DFT results

At the rVV10 level, TaWS3Se [P3m1] shows a lowest q = 0 optical phonon frequency ν_opt (minus sign if imaginary) of 19.91 cm-1.
At the PET-MAD-S 1.6 (machine-learned potential) level, Mg2AgInSe4 [Cm, #8] shows a lowest q = 0 optical phonon frequency ν_opt (minus sign if imaginary) of 24.68 cm-1.
According to r²SCAN, Y6InBiO2 [Fm-3m, #225] has a lowest q = 0 optical phonon frequency ν_opt (minus sign if imaginary) of 64.08 cm-1.
At the GGA-PBEsol level, Cu2Al2SeSTe2 [C2, #5] (+3% uniaxial deformation along [010]) shows a lowest q = 0 optical phonon frequency ν_opt (minus sign if imaginary) of 55.35 cm-1.
At the HSE level, CuPd2In3 [P-3m1, #164] shows a lowest q = 0 optical phonon frequency ν_opt (minus sign if imaginary) of 61.50 cm-1.
According to GGA-PBEsol, RbBa2SbO [P4/mmm, #123] has a lowest q = 0 optical phonon frequency ν_opt (minus sign if imaginary) of -65.84 cm-1.
At the LDA level, LiZrPdGa [F-43m, #216] shows a lowest q = 0 optical phonon frequency ν_opt (minus sign if imaginary) of 170.7 cm-1.
At the GGA-PBEsol level, Al5AsSb4 [R3m, #160] (+1% uniaxial deformation along [1-100]) shows a lowest q = 0 optical phonon frequency ν_opt (minus sign if imaginary) of 37.20 cm-1.
At the GGA-PBEsol level, SrInAgSe3 [Cmcm, #63] shows a lowest q = 0 optical phonon frequency ν_opt (minus sign if imaginary) of 11.28 cm-1.
According to MACE-MPA-0+D3(BJ) (machine-learned potential), CO2 [R-3m] (at 6 GPa) has a lowest q = 0 optical phonon frequency ν_opt (minus sign if imaginary) of 205.2 cm-1.
According to GGA-PBEsol, Hf4GeC2P [P-6m2] has a lowest q = 0 optical phonon frequency ν_opt (minus sign if imaginary) of 72.47 cm-1, an ab-plane electron-phonon resistivity at 300 K of 20.29 micro-ohm cm, a c-axis ρe-ph at 300 K of 56.15 micro-ohm cm, an EPC constant λ of 0.299 and an average distance an electron travels between collisions at 300 K of 8.124 nm.
At the r²SCAN level, Ca4TiN4 [P-1] shows a lowest q = 0 optical phonon frequency ν_opt (minus sign if imaginary) of 87.06 cm-1.
At the SevenNet-l3i5 (machine-learned potential) level, BaMg2O3 [P-3m1, #164] shows a lowest q = 0 optical phonon frequency ν_opt (minus sign if imaginary) of 95.11 cm-1.
At the r2SCAN+rVV10 level, Ni2Te [Cmcm] (+0.5% biaxial strain in the (010) plane) shows a lowest q = 0 optical phonon frequency ν_opt (minus sign if imaginary) of 79.86 cm-1.
At the HSE level, L12 PtPd3 ((001) plane strained biaxially by -1%) shows a lowest q = 0 optical phonon frequency ν_opt (minus sign if imaginary) of 131.5 cm-1.
At the GGA-PBEsol level, cesium azide [R-3m, #166] shows a lowest q = 0 optical phonon frequency ν_opt (minus sign if imaginary) of 99.48 cm-1, a mean high-frequency relative permittivity of 2.331, a direction-averaged n(0) of 1.527 and an extraordinary minus ordinary refractive index of 0.355.